Q: What does DFT (LDA) give for a two-dimensional crystal of 4Hb-tantalum diselenide (1 monolayer)?
A: The density of states within about 0.2 eV of the Fermi energy is 0.623 states/eV per atom.

Q: What does DFT-r2SCAN give for the (11-20) surface of PtCoO2 [R-3m] (7.0 Å film)?
A: The density of states within about 0.2 eV of the Fermi energy is 0.389 states/eV per atom.

Q: What does PBE+rVV10L give for the (001) surface of In [I4/mmm] (6.9 Å film)?
A: The density of states within about 0.2 eV of the Fermi energy is 0.582 states/eV per atom.

Task: estimate the DFT-PBE result for the (11-20) surface of WMoC [R3m] (7.5 Å film).
Answer: density of states within about 0.2 eV of the Fermi energy 0.737 states/eV per atom

Task: estimate the DFT-PBE result for FeNi [R-3m, No. 166].
Answer: density of states within about 0.2 eV of the Fermi energy 0.909 states/eV per atom, average Fermi velocity 3.441 10⁵ m/s, DOS spin polarization near EF -62.23 % and max. atomic spin moment ms 2.551 μ_B
Experiment gives Fe0.5Ni0.5 (alloy, Fm-3m) an ordered moment of 2.54 μB (single crystal, for Fe, 300 K, disordered, neutron scattering).

Task: estimate the DFT-PBEsol result for NiMoP2 (11-20) [P63/mmc, No. 194] (t_film = 6.6 Å).
Answer: density of states within about 0.2 eV of the Fermi energy 0.547 states/eV per atom

Task: estimate the DFT-PBEsol result for Co2HfSi2 (100) [I4/mmm, No. 139] (t_film = 3.7 Å).
Answer: density of states within about 0.2 eV of the Fermi energy 0.848 states/eV per atom

Task: estimate the DFT (LDA) result for a (0001) slab of Au2InGa2 (about 13 Å thick, orientation given in the ordered crystal's axes, with tin in place of the outermost gallium).
Answer: density of states within about 0.2 eV of the Fermi energy 0.554 states/eV per atom

Q: What does DFT-PBE give for ordered Hf0.5Zr0.5N (100) [Pmmn, No. 59] (t_film = 4.7 Å)?
A: The density of states within about 0.2 eV of the Fermi energy is 0.599 states/eV per atom.

Task: estimate the DFT-r2SCAN result for the (11-20) surface of AlB2-type TiB2 [P6/mmm] (9.1 Å film).
Answer: density of states within about 0.2 eV of the Fermi energy 0.438 states/eV per atom

Task: estimate the DFT-PBE result for fcc titanium (110) (t_film = 8.6 Å).
Answer: density of states within about 0.2 eV of the Fermi energy 1.478 states/eV per atom

Q: What does DFT (LDA) give for InAlTe3 [Cm, No. 8]?
A: The density of states within about 0.2 eV of the Fermi energy is 0.298 states/eV per atom.

Task: estimate the DFT (LDA) result for Cu2Al3 (10-10) [P-3m1, No. 164] (t_film = 3.6 Å) (remark: doubtful: the k-mesh, or the interpolation on it, may be too coarse).
Answer: density of states within about 0.2 eV of the Fermi energy 0.540 states/eV per atom

Task: estimate the DFT-PBE result for the (11-20) surface of B3N2P [P3m1] (4.1 Å film).
Answer: density of states within about 0.2 eV of the Fermi energy 0.125 states/eV per atom

Q: What does PBEsol+D3 give for a sheet of CuSnO2 [P4mm] (2 layers) (remark: doubtful)?
A: The density of states within about 0.2 eV of the Fermi energy is 0.321 states/eV per atom.

Q: What does rev-vdW-DF2 give for a two-dimensional crystal of FeCoSeTe [Pmm2, No. 25] (3 monolayers) (remark: doubtful)?
A: The density of states within about 0.2 eV of the Fermi energy is 0.549 states/eV per atom.

Q: What does r2SCAN+SOC give for the (100) surface of VWN2 [Imm2] (8.4 Å film)?
A: The density of states within about 0.2 eV of the Fermi energy is 0.373 states/eV per atom.

Q: What does DFT-PBE give for a (110) slab of triiron silicide (Fe3Si) [Fm-3m, No. 225] (t_film = 3.9 Å)?
A: The density of states within about 0.2 eV of the Fermi energy is 1.083 states/eV per atom, the DOS spin polarization near EF is -51.63 % and the max. atomic spin moment ms is 2.686 μ_B.

Q: What does AM05 give for a (001) slab of cadmium(II) oxide (CdO) [Fm-3m, No. 225] (t_film = 9.4 Å) (remark: doubtful)?
A: The density of states within about 0.2 eV of the Fermi energy is 0.057 states/eV per atom.

Task: estimate the DFT-PBEsol result for Ru2IrCo [I4/mmm, No. 139].
Answer: density of states within about 0.2 eV of the Fermi energy 1.249 states/eV per atom and average Fermi velocity 4.128 10⁵ m/s

Q: What does DFT-PBEsol give for rock-salt scandium monosulfide (110) [Fm-3m, No. 225] (t_film = 14.6 Å)?
A: The density of states within about 0.2 eV of the Fermi energy is 0.568 states/eV per atom.

Task: estimate the DFT-PBEsol result for Ta2VSi6 (001) [C222, No. 21] (t_film = 6.5 Å).
Answer: density of states within about 0.2 eV of the Fermi energy 0.877 states/eV per atom

Q: What does revPBE give for a (111) slab of damiaoite (PtIn2) (t_film = 11.2 Å) (remark: doubtful: the k-mesh, or the interpolation on it, may be too coarse)?
A: The density of states within about 0.2 eV of the Fermi energy is 0.570 states/eV per atom.

Task: estimate the rev-vdW-DF2 result for the (100) surface of ZrTiSi2 [Pmn21] (7.4 Å film).
Answer: density of states within about 0.2 eV of the Fermi energy 0.595 states/eV per atom

Task: estimate the DFT-PBE result for Co3Ge2 (11-20) [P-6m2, No. 187] (t_film = 7.9 Å).
Answer: density of states within about 0.2 eV of the Fermi energy 1.070 states/eV per atom, DOS spin polarization near EF -42.46 % and max. atomic spin moment ms 1.112 μ_B

Q: What does DFT-r2SCAN give for a (10-10) slab of vanadium mononitride (VN) [P63/mmc, No. 194] (t_film = 7.1 Å)?
A: The density of states within about 0.2 eV of the Fermi energy is 0.651 states/eV per atom.

Q: What does DFT-r2SCAN give for B2 WMo [Pm-3m]?
A: The density of states within about 0.2 eV of the Fermi energy is 0.479 states/eV per atom and the average Fermi velocity is 6.603 10⁵ m/s.

Q: What does DFT-PBE give for a (110) slab of niobium monocarbide (NbC) [F-43m, No. 216] (t_film = 5.1 Å)?
A: The density of states within about 0.2 eV of the Fermi energy is 0.577 states/eV per atom.

Task: estimate the PBE+D3(BJ) result for a two-dimensional crystal of TiPd2Te4Se2 [P3m1, No. 156] (1 monolayer).
Answer: density of states within about 0.2 eV of the Fermi energy 0.537 states/eV per atom

Task: estimate the DFT-PBEsol result for the (100) surface of LaRhSi3 [I4mm] (4.2 Å film).
Answer: density of states within about 0.2 eV of the Fermi energy 0.656 states/eV per atom

Q: What does DFT-PBEsol give for Cu3Al2 (001) [C2/m, No. 12] (t_film = 12.9 Å)?
A: The density of states within about 0.2 eV of the Fermi energy is 0.299 states/eV per atom.

Q: What does DFT-PBE give for the (10-10) surface of TaMoN2 [P-3m1] (5.0 Å film) (remark: doubtful)?
A: The density of states within about 0.2 eV of the Fermi energy is 0.349 states/eV per atom.